According to hybrid DFT (HSE06), a Ge-for-C substitution (site 1 of 2) in monoclinic Hf₈C₃N₄ [C2/m, #12] (1 in 6) has a density of states within about 0.4 eV of the Fermi level of 0.198 states/eV per atom. According to HSE12, a S-for-O substitution in rhombohedral La₃GaO [R3̄m, #166] (1 in 7) has a density of states within about 0.4 eV of the Fermi level of 0.470 states/eV per atom.